Calculated properties

* trigonal Ti₃NbMn₆Al₂ (space group P3m1, #156), (011̄1) surface plane: r²SCAN specific surface energy 2.2 J/m2
* LaCoSi (space group P4/nmm): r²SCAN calculated band gap 0.0 eV
* orthorhombic BaNi₂Cl₆ (space group Pbcn, #60): r2SCAN+U mean atomic volume 24 A^3/atom
* rhombohedral B₂O₃ (space group R3̄c, #167): r²SCAN density 2.27 g/cm³, energy relative to the most stable decomposition products 38 meV per atom, cohesive energy of the solid 6.69 eV atom⁻¹ [measured: B2O3 (amorphous): density 1.843 g/cm³; B2O3 (phase not stated): cohesive energy 748.81 kcal/mol (single crystal, 0 K)]